According to transition-state theory on rev-vdW-DF2//r2SCAN+rVV10, the reaction SiHCl3(g) → SiCl3* + H* (dissociative adsorption) at the two atoms of one dimer (bare Ge and bare Ge) on unpassivated, adsorbate-free Si(001) surface, 2×1 (2.36 nm² simulation cell) (remark: r2SCAN+rVV10 missed its lab check on barriers) has a log10 k_ads→TS (k in s⁻¹) at 800 °C of 9.0 and a log10 k_ads→TS (k in s⁻¹) at 1000 °C of 9.4.
According to hybrid DFT (HSE06), one H substituting for O in amorphous In-Ga-Zn oxide (In:Ga:Zn = 1:1:2) (averaged over 3 sites with In1Zn2 surroundings) (remark: a learned potential made the glass; not checked against measurements) has a minimum barrier for a single hop converting M–H to hydroxyl, q = +1 of 1.19 eV and a lowest Em for one H jump from metal to metal, charge +1 of 1.45 eV.
According to ωB97M-V//ωB97X-D3(BJ), gaseous ZrCp (name: (cyclopentadienyl)zirconium) (remark: a ground state's spin is unsure) has a lowest-energy spin multiplicity of 4.
According to ωB97M-V//PBE0-D3(BJ), the gas-phase reaction MoF6 + SiH4 → MoHF5 + SiH3F (remark: not checked against measurements) has a heat of reaction at 298 K (ΔH, negative if exothermic) of -5.5 kJ/mol, a ΔG (298 K, 1 bar) of -16 kJ/mol, a ΔG (500 K, 1 bar) of -23 kJ/mol and a ΔG (700 K, 1 bar) of -30 kJ/mol.
At the r2SCAN+rVV10 level, an O atom (bonded to C, and to Si of the surface) of intact adsorbed CO2 on clean (010) face of orthorhombic NiSi (Pnma, shortest axis b) (coverage 0.89 × 10¹⁴ cm⁻²) (remark: the thin slab distorts; the surface is metastable, as it has a lower form) shows a bond distance R(O–C) of 1.39 angstrom, an adsorbate–surface O–Si bond length of 1.68 angstrom and a height relative to the topmost heavy atom of the surface before adsorption of 1.5 angstrom.
According to r2SCAN+rVV10, one CO molecule in regular-density glassy SiO2 (structure created by bond switching) (deepest energy well in a single cell, centered 3.03 Å from the closest atom of the undisturbed matrix, with a closest O–O contact of 2.96 Å) (remark: not checked against measurements; the glass is a bond-switching model) has a solution energy E_sol (gas-phase reference, negative = bound) of -0.31 eV and a change in zero-point energy on dissolution of 0.03 eV.
According to HSE06-D3(BJ)//r2SCAN+rVV10, the reaction Ni* + 2 Cl* + iPrOH(g) → Ni vacancy + NiCl(OiPr)(g) + HCl(g) at a top Ni atom (originally bonded to 5 Cl) on NiCl2(10-14) (1.44 nm² cell) (remark: r2SCAN+rVV10 missed its lab check on which materials etch) has a total reaction energy per atom removed of 3.97 eV.
At the DFT (r2SCAN) level, an In atom (neighbours O at 1.98, 2.06, 2.10 and 2.12 Å; nearest metal Ga at 2.95 Å; 2.35 Å from the defect) at an O vacancy (charge +2; the missing O was bonded to 1 In, 1 Ga and 1 Zn; nearest metals Zn at 2.0 Å, In at 2.3 Å, Ga at 2.5 Å, Zn at 3.1 Å and In at 3.3 Å) in a-InGaZnO4 obtained at a quenching rate of 270 K ps⁻¹ (remark: such values missed their lab check, which had only other elements; a learned potential made the glass) shows a ¹¹⁵In C_Q of -405 MHz and an electric field gradient asymmetry parameter of 0.48.
According to rev-vdW-DF2//r2SCAN+rVV10, the reaction [C5H7O2]* + AlMe2(OiPr) → Me* + [C5H7O2]AlMe(OiPr)* (AlMe2(OiPr) = isopropoxodimethylaluminium) at a full inhibitor layer of acetylacetone (enol) (bound by Hacac → C5H7O2* + ½ H2; 2.7 per nm²) on bare W(110) (1.48 nm² cell) (remark: not checked against measurements; from a constrained structure, not a true saddle) has an apparent activation energy relative to the separated reactants of 0.48 eV and an Ea from the adsorbed state of 0.98 eV.
According to HSE06 on r2SCAN geometries, an O atom (bonded to 4 In at 2.13 to 2.47 Å) in amorphous In-Ga-Zn oxide (In:Ga:Zn = 4:1:1) (defect-free, quenched sample 4) (remark: such values missed their lab check; a learned potential made the glass) has a ¹⁷O quadrupole coupling C_Q (eQV_zz/h) of 1.87 MHz.
At the hybrid DFT (HSE06) level, a Mo atom occupying a Hf lattice site (Mo(Hf)) in baddeleyite-type hafnium dioxide (charge -3, spin 1/2, about C1 symmetry, nucleus: O with 3 Hf at 2.08 to 2.14 Å, 2.77 Å from the atom with the most spin) (remark: this charge is never the stable one) shows a ¹⁷O isotropic hyperfine coupling constant of -18.6 MHz, a ¹⁷O dipolar hyperfine coupling T (A∥ = a_iso + 2T) of -3.10 MHz, an oxygen-17 quadrupole coupling constant (QCC) of 1.59 MHz, an asymmetry parameter η of 0.43, an integrated spin magnetization in the atom's Voronoi volume of 0.027 electrons and a Ns↑ − Ns↓ in the atom's PAW sphere of 0.002 electrons.
According to PBEsol on HSE06 geometries, a C atom occupying a N lattice site next to a B atom occupying a Si lattice site (C(N)–B(Si)) in beta-silicon nitride (charge -1, spin 1/2, on the N site with 3 Si at a mean 1.73 Å, about Cs symmetry, nucleus: C with 1 B at 1.64 Å and 2 Si at 1.82 Å, part of the defect and with the most spin) has an isotropic HFCC for ¹³C of 51.6 MHz, a ¹³C anisotropic hyperfine parameter b (A∥ = a + 2b) of 61.2 MHz and an integrated spin magnetization in the atom's Voronoi volume of 0.677 electrons.